Calculated properties

Cs2PbCl6 (space group Fm-3m) by r2SCAN+rVV10 (remark: without LO-TO splitting) => ω_max(Γ) 273 cm⁻¹
Li7TaO6 (space group R3) by r²SCAN => powder d_eff 0.74 pm/V, maximum SHG coefficient d for parallel pump and harmonic polarizations 1.08 pm/V, Miller's ratio 0.066 pm/V
paracelsian (BaAl2Si2O8), p-type transport by r2SCAN+SOC (remark: The holes are so heavy that they may hop rather than move in bands, which the calculation assumes) => peak thermoelectric power factor per relaxation time at room temperature 2.3 ×10¹⁰ W/(m K² s), peak thermoelectric power factor per relaxation time at 600 K 3.3 ×10¹⁰ W/(m K² s), peak thermoelectric power factor per relaxation time at 900 K 3.6 ×10¹⁰ W/(m K² s)
LaSbO4 (space group P2_1/c), calculated at 600 K by r²SCAN => phonon frequency below which 50% of the heat is carried for a grain size of 100 nm 62 cm⁻¹, phonon frequency below which 90% of the heat is carried for a grain size of 100 nm 373 cm⁻¹
Mg2PdIn (space group P4/mmm) by r²SCAN => plasma frequency 7.1 eV, r.m.s. band velocity at the Fermi level 1.22 ×10⁶ m/s, spin-summed density of states at the Fermi energy 0.25 per eV per atom, λ 0.26, electron–phonon transport coupling constant λtr 0.28, energy below which phonons contribute 50% of the transport coupling constant λtr 11 meV
β-Ca2SiO4 (space group P21/c), electrons by r2SCAN+SOC => peak thermoelectric power factor per relaxation time at room temperature 2.9 ×10¹⁰ W/(m K² s), peak thermoelectric power factor per relaxation time at 600 K 7.4 ×10¹⁰ W/(m K² s), peak thermoelectric power factor per relaxation time at 900 K 12 ×10¹⁰ W/(m K² s)
Ca3AsN (space group Pnma), at 600 K by r²SCAN => lattice thermal conductivity (κl) along [100] 1.4 W/m-K, κL,b 1.4 W/m-K, κ_lat (c axis) 1.4 W/m-K
KAg3S2 (space group Fd-3m) by r²SCAN => strongest infrared line wavenumber 199 cm⁻¹, IR intensity of the most intense mode 329 km/mol, total infrared absorption intensity 796 km/mol, max. polar LO freq. 318 cm⁻¹
Cu3NbO4 (space group I-42m) by HSE06+SOC => undoped a-axis Seebeck coefficient at 900 K -692 μV K⁻¹, undoped c-axis Seebeck coefficient at 900 K -626 μV K⁻¹
Sc2TiO5 (space group Cmc2_1) by r²SCAN (remark: signs depend on the cell's orientation) => piezoelectric polarisation per unit strain, e15 -0.03 C/m2, piezoelectric polarisation per unit strain, e24 0.20 C/m2, piezoelectric polarisation per unit strain, e31 -0.01 C/m2, piezoelectric polarisation per unit strain, e32 -0.07 C/m2, piezoelectric polarisation per unit strain, e33 -0.01 C/m2
CuP2 (space group P2_1/c), calculated at 300 K by r²SCAN => cubic anharmonic force as a percentage of the harmonic force at classical thermal displacements 17, percent 4-phonon contribution to τ⁻¹ of heat-carrying phonons 21, wave-like tunneling share of κL in percent 6
Rb2MoO4 (space group C2/m) by r²SCAN => static relative permittivity 6.4